Simulation summary

Task: estimate the r²SCAN+rVV10 result for the (112) surface of Cu3PSe4 [I-42m] (remark: may be polar).
Answer: surface energy per unit area 0.53 J/m^2

Task: estimate the r2SCAN result for the λ-tantalum(V) oxide(1 1 0) surface [Pbam, orthorhombic].
Answer: surface energy per unit area 0.79 J/m^2

Task: estimate the PBEsol result for the (1 1 1) surface of Li2NiGa intermetallic [F-43m, cubic] (NM calculation).
Answer: surface energy per unit area 0.88 J/m^2

Q: What does r2SCAN give for the (1 3 1) surface of scandium titanium carbide Sc3Ti3C5 [Cm, monoclinic]?
A: The surface energy per unit area is 1.55 J/m^2.

Q: What does r²SCAN+rVV10 give for the (3 1 -1) surface of tin niobium oxide Sn2Nb2O7 [C2/c, monoclinic]?
A: The surface energy per unit area is 0.76 J/m^2.

Q: What does r2SCAN give for the (10-17) surface of ZrFe3 intermetallic [R-3m, rhombohedral]?
A: The surface energy per unit area is 2.39 J/m^2.

Q: What does r2SCAN give for the (1 1 0) surface of titanium tantalum tungsten phosphide TiTa6WP8 [Cmm2, orthorhombic]?
A: The surface energy per unit area is 2.32 J/m^2.

Task: estimate the PBEsol result for the Sc2SiSb(0 1 0) surface [Cmcm, orthorhombic].
Answer: surface energy per unit area 0.50 J/m^2

Task: estimate the r²SCAN+rVV10 result for the (116) surface of MgCdSiS4 [I-4].
Answer: surface energy per unit area 0.74 J/m^2

Task: estimate the r²SCAN+rVV10 result for the (21-31) surface of indium gallium telluride InGaTe2 [R3m, rhombohedral] (remark: perhaps lowered by a distortion).
Answer: surface energy per unit area 0.28 J/m^2

Q: What does r2SCAN give for the (3 1 0) surface of zirconium tungsten ruthenium boride Zr2WRu5B2 [P4/mbm, tetragonal]?
A: The surface energy per unit area is 3.10 J/m^2.

Task: estimate the r2SCAN result for the (1 0 2) surface of cobalt nickel silicide CoNi3Si8 [I4/mmm, tetragonal] (NM calculation).
Answer: surface energy per unit area 1.49 J/m^2

Q: What does r2SCAN give for the (1 0 0) surface of ScRu2Ga intermetallic [Fm-3m, cubic]?
A: The surface energy per unit area is 1.81 J/m^2.

Q: What does r²SCAN+rVV10 give for the (1 1 1) surface of cesium strontium fluoride Cs2SrF4 [Pbam, orthorhombic]?
A: The surface energy per unit area is 0.36 J/m^2.

Task: estimate the r²SCAN+rVV10 result for the (0 1 0) surface of CdSiP2 (cadmium silicon diphosphide) [Pna2_1, orthorhombic].
Answer: surface energy per unit area 0.84 J/m^2

Q: What does r2SCAN give for the (0 2 -3) surface of tantalum oxide Ta11O2 [P1, triclinic]?
A: The surface energy per unit area is 2.26 J/m^2.

Task: estimate the r2SCAN result for the (11-20) surface of LiCa3SbO6 [R-3c].
Answer: surface energy per unit area 1.12 J/m^2

Task: estimate the r2SCAN result for the (1 -1 0) surface of Nb3Ge (triniobium germanide) [P1, triclinic].
Answer: surface energy per unit area 1.81 J/m^2

Task: estimate the r²SCAN+rVV10 result for the (100) surface of CsSi3P3 [C2/m].
Answer: surface energy per unit area 0.36 J/m^2

Q: What does r²SCAN+rVV10 give for the (21-30) surface of cerium thorium oxide CeThO4 [P6_3mc, hexagonal]?
A: The surface energy per unit area is 1.26 J/m^2.

Task: estimate the PBEsol result for the (3 3 1) surface of MgTiPt2 intermetallic [Fm-3m, cubic].
Answer: surface energy per unit area 1.49 J/m^2

Q: What does r²SCAN+U give for the (001) surface of Mg5Mn2O8 [Immm] (remark: may be polar)?
A: The surface energy per unit area is 1.05 J/m^2.

Task: estimate the r²SCAN+rVV10 result for the (10-14) surface of strontium tin selenide SrSnSe2 [R-3m, rhombohedral].
Answer: surface energy per unit area 0.38 J/m^2

Q: What does r2SCAN give for the Mg2TeSe(01-15) surface [R3m, rhombohedral] (remark: may be polar)?
A: The surface energy per unit area is 0.58 J/m^2.

Task: estimate the r2SCAN result for the (2 1 2) surface of magnesium cadmium arsenide Mg2CdAs2 [Pmma, orthorhombic].
Answer: surface energy per unit area 0.53 J/m^2

Q: What does r2SCAN give for the (1 0 1) surface of calcium scandium gallium oxide Ca2ScGaO5 [Pnma, orthorhombic]?
A: The surface energy per unit area is 1.32 J/m^2.

Task: estimate the r2SCAN result for the (3 2 1) surface of zirconium niobium germanide Zr2NbGe2 [Immm, orthorhombic].
Answer: surface energy per unit area 1.61 J/m^2

Task: estimate the r2SCAN result for the (0 1 1) surface of zinc chromium uranium nitride Zn24Cr7UN32 [Cm, monoclinic] (NM calculation).
Answer: surface energy per unit area 1.02 J/m^2

Q: What does r²SCAN+rVV10 give for the (103) surface of AcSi2 [I41/amd]?
A: The surface energy per unit area is 0.94 J/m^2.

Q: What does r²SCAN+rVV10 give for the (0 0 1) surface of InCl (indium monochloride) [P4/nmm, tetragonal]?
A: The surface energy per unit area is 0.20 J/m^2.

Q: What does r²SCAN+rVV10 give for the (010) surface of RbGeCl3 [Pna21]?
A: The surface energy per unit area is 0.14 J/m^2.

Task: estimate the r2SCAN result for the (-2 1 2) surface of In8Ge6O20(BO4)(PO4) [P1, triclinic] (remark: may be polar).
Answer: surface energy per unit area 1.04 J/m^2